| formula | symmetry | experimental value | theory | result |
|---|---|---|---|---|
| A15 V3Si | Pm-3n | density 5.74 g/cm³ (cubic, theoretical density) | r²SCAN | density ρ 5.87 g cm⁻³; energy above the lowest-energy combination of other phases -38 meV atom⁻¹; cohesive energy Ec 5.18 eV/atom; electronic density of states at the Fermi level N(EF) 1.21 per eV per atom |
| BaB2C2 | I4/mcm, no. 140 | - | r²SCAN | density ρ 4.57 g cm⁻³; energy above the lowest-energy combination of other phases 34 meV atom⁻¹; cohesive energy Ec 6.21 eV/atom |
| IrPtCsTe3 | C2/m, no. 12 | - | r²SCAN | density ρ 7.96 g cm⁻³; energy above the lowest-energy combination of other phases 137 meV atom⁻¹; cohesive energy Ec 3.88 eV/atom; electronic density of states at the Fermi level N(EF) 0.28 per eV per atom |
| LiGeB6 | Cmce, no. 64 | - | r²SCAN | density ρ 3.32 g cm⁻³; energy above the lowest-energy combination of other phases -30 meV atom⁻¹; cohesive energy Ec 5.51 eV/atom |